{"formula": "Na6ZnTl2", "sg": "C2/m", "xc": "PBEsol", "mean density of states in a window of roughly ±0.2 eV centred on E_F [states/eV per atom]": 0.406}
{"formula": "cobalt indium antimonide Co₂InSb", "sg": "P2₁, monoclinic", "xc": "r2SCAN", "atomic volume [Å³ per atom]": 15.4}
{"formula": "ZrSi₂N₄", "sg": "Cc, monoclinic", "xc": "r2SCAN", "remark": "doubtful: it includes the strain energy of another functional's geometry", "E_f [eV per atom]": -1.26}
{"formula": "WGeSi", "sg": "Cm, monoclinic", "case": "+0.8% [001] uniaxial strain", "xc": "PBEsol", "atomic volume [Å³ per atom]": 14.2}
{"formula": "Ta-Sn compound TaSn", "sg": "P-6m2, hexagonal", "xc": "PBE", "atomic volume [Å³ per atom]": 29.0}
{"formula": "KCuH2O2", "sg": "C2", "case": "at 10 GPa", "xc": "PBE+D3(BJ)", "calculated minimum vertical band gap [eV]": 2.763}
{"formula": "cesium rubidium tin iodide CsRbSnI₆", "sg": "F-43m, cubic", "xc": "PBE", "longitudinal wave velocity of the polycrystalline aggregate [km/s]": 1.688, "transverse acoustic velocity v_T in polycrystalline form [km/s]": 0.902, "Debye temperature from elastic constants [K]": 82.83}
{"formula": "vanadium tungsten selenide VWSe₄", "case": "two-dimensional structure, at the lattice parameters of MoWSe₄", "xc": "PBE", "remark": "doubtful", "spin polarization ratio near the Fermi energy [%]": -21.98}
{"formula": "IrCo3", "sg": "Cmc21", "case": "+0.8% biaxial strain in the (001) plane", "xc": "PBE", "longest Co bond length in the first coordination shell [Å]": 2.628, "relative change in the (001) interplanar spacing [%]": -0.539}
{"formula": "niobium oxide Nb₂O₅", "sg": "P2/m, monoclinic", "xc": "r²SCAN+rVV10", "total energy with respect to the Cmmm structure [meV atom⁻¹]": -0.20}
{"formula": "niobium selenide Nb₂Se₅", "sg": "C2/m, monoclinic", "xc": "PBEsol", "atomic volume [Å³ per atom]": 28.0}
{"formula": "titanium germanide Ti₅Ge₃", "sg": "P6₃/mcm, hexagonal", "case": "biaxially strained by -3% in the (11-20) plane", "xc": "PBEsol", "remark": "doubtful", "strain energy [meV atom⁻¹]": 27.98}
{"formula": "Ge₅Si₉", "sg": "R3m, rhombohedral", "case": "biaxially strained by -4.5% in the (0001) plane", "xc": "PBEsol", "a [Å]": 3.720, "unit-cell edge length c [Å]": 68.25, "density [g/cm^3]": 3.751, "average nearest-neighbour interatomic distance [Å]": 2.321, "min. Ge–1NN distance [Å]": 2.324, "longest Ge bond length in the first coordination shell [Å]": 2.389}
{"formula": "cesium rubidium zirconium fluoride CsRbZrF₆", "sg": "P-3m1, trigonal", "case": "under uniaxial strain of +1.5% in the [1-100] direction, other dimensions fixed", "xc": "HSE06@PBE", "calculated band-gap energy [eV]": 9.51}
{"formula": "GaAl2BN4", "sg": "P3m1", "xc": "HSE06@PBE", "calculated minimum vertical band gap [eV]": 4.838}
{"formula": "diamond (C)", "case": "-1% [110] uniaxial strain", "expt.": "unstrained C (diamond, Fd-3m): highest zone-centre phonon = 1331 cm⁻¹ (Raman)", "xc": "r²SCAN+D3(BJ)", "remark": "without LO-TO splitting", "highest optical phonon frequency at Γ [cm-1]": 1357}
{"formula": "ordered Al₀.₂₅Ga₀.₇₅P", "sg": "P-43m, cubic", "xc": "LDA (VWN)", "calculated band-gap energy [eV]": 1.43}
{"formula": "β-Ge₃N₄", "sg": "P6₃/m, hexagonal", "xc": "r2SCAN", "calculated minimum vertical band gap [eV]": 2.389}
{"formula": "ordered Ga₀.₂₅Al₀.₇₅P", "sg": "Pmm2, orthorhombic", "xc": "r2SCAN", "density [g/cm^3]": 2.881, "average nearest-neighbour interatomic distance [Å]": 2.328, "a [Å]": 4.037, "cell parameter along the b axis [Å]": 5.611, "unit-cell edge length c [Å]": 6.985, "average distance from the P site to its 5 nearest neighbors [Å]": 2.520}
{"formula": "α-Bi₂SeO₅", "case": "biaxially strained by -4.5% in the (100) plane", "xc": "r²SCAN+D4", "harmonic average of the effective mass of holes over crystal directions [m₀]": 2.348}
{"formula": "ordered Zr₀.₅Ti₀.₅Si₂", "sg": "Amm2, orthorhombic", "case": "-0.5% [010] uniaxial strain", "xc": "PBEsol", "calculated band-gap energy [eV]": 0.00}
{"formula": "ordered Hf₀.₅Zr₀.₅O₂", "sg": "Cmmm, orthorhombic", "case": "+2% [100] uniaxial strain", "xc": "PBEsol", "strain energy [meV atom⁻¹]": 5.620, "uniaxial stress (+ tensile, − compressive) [GPa]": 7.418}
{"formula": "yttrium chromium germanide YCr₆Ge₆", "sg": "P6/mmm, hexagonal", "case": "under uniaxial strain of +1% in the [0001] direction, other dimensions fixed", "xc": "PBE", "mean density of states in a window of roughly ±0.4 eV centred on E_F [states/eV per atom]": 0.789}
{"formula": "TaRuCoAl", "sg": "P4mm", "xc": "PBEsol", "remark": "without LO-TO splitting", "highest optical phonon frequency at Γ [cm-1]": 374}